Calculated properties

## a free-standing (001) film of 6 cation layers cut from polar orthorhombic (Pca21) Hf0.5Zr0.5O2, polar axis c, Hf and Zr in alternate planes, 1×2 cell, with 2 × (OH⁻ added on the positive face and H⁺ added on the negative face), doped with 2 In for Hf and 1 O vacancy per 53 Å² cell, dopants in the outermost cation layer at the polarization's negative face
r2SCAN+rVV10 results
remark: not checked against measurements; includes a lasting rearrangement of the host
dopant solution energy per In atom, bixbyite In2O3 consumed and monoclinic HfO2 released: -0.236 eV per In